DFT results

GGA-PBEsol run on RbHS (space group P21/m), -0.75% (010) biaxial strain finished: min. optical phonon freq. at Γ (imag. as negative) = 29.21 cm-1, one-third of the trace of the high-frequency dielectric tensor = 2.929, zero-frequency electronic refractive index (directional average) = 1.711
MACE-MPA-0 (machine-learned potential) run on Zr2PdPt3Al2 (space group P3m1) finished: second-order elastic constant C44 = 59.46 GPa, Poisson's ratio (Voigt–Reuss–Hill average) = 0.332, longitudinal sound velocity vl (polycrystalline) = 4.864 km s⁻¹, transverse wave speed cT in a polycrystalline solid = 2.440 km s⁻¹, Debye temperature from elastic wave velocities = 314.2 K
HSE06 run on Ti2Au4Ni2B (space group I4/mmm) finished: formation energy = 0.0 eV per atom
HSE06 run on YRu2Zn2C (space group P4/mmm) finished: V/N = 15 Å^3/atom